Within r²SCAN+rVV10, the ligand transfer F* + Hacac → acac* + HF, which hands acac to a top Al atom (originally bonded to 3 N and 3 F) on 3/4-ML F-covered AlN(0001) (ML = one F per top Al) (surface unit cell of 1.33 nm²) (remark: the polar slab has an unscreened field) is found to have an interatomic O-Al distance in the activated complex (bond made by the reaction) of 1.75 Å, an interatomic H-F distance in the activated complex (bond made by the reaction) of 0.98 Å, a H-O separation at the saddle point (bond broken in the reaction) of 1.76 Å and a lower bound on the barrier's imaginary frequency along the reaction coordinate at the transition state of 536 cm⁻¹.